Calculated properties

* Al2PAs (P3m1): PET-OMAD-S+D3(BJ) (machine-learned potential) lowest optical-branch frequency at the BZ center (negative for an imaginary mode) 74.39 1/cm
* AlGa5P6 (C222): DFT (r2SCAN) lowest optical-branch frequency at the BZ center (negative for an imaginary mode) 103.5 1/cm, direction-averaged optical dielectric constant 9.008, orientationally averaged refractive index in the long-wavelength limit 3.001
* TiSe2, sheet: GFN1-xTB (tight binding) lowest optical-branch frequency at the BZ center (negative for an imaginary mode) 143.4 1/cm
* antifluorite magnesium plumbide: DFT (PBEsol) lowest optical-branch frequency at the BZ center (negative for an imaginary mode) 180.4 1/cm
* Ga4SeS3 (P3m1), -2.4% biaxial strain in the (0001) plane: PBE+D3(BJ) lowest optical-branch frequency at the BZ center (negative for an imaginary mode) 21.60 1/cm, direction-averaged optical dielectric constant 6.878, orientationally averaged refractive index in the long-wavelength limit 2.623
* nickel thiophosphate (NiPS3), atomically thin sheet, isotropic in-plane strain of +4.5%: PET-OMAD-S (machine-learned potential) lowest optical-branch frequency at the BZ center (negative for an imaginary mode) 50.92 1/cm
* SnCdNa2O4 (P-6m2): MACE-MPA-0 (machine-learned potential) lowest optical-branch frequency at the BZ center (negative for an imaginary mode) 57.77 1/cm
* InAgPCl (P3m1), +4.5% equibiaxial strain in (10-10), other strain components zero: DFT (PBE) lowest optical-branch frequency at the BZ center (negative for an imaginary mode) 33.72 1/cm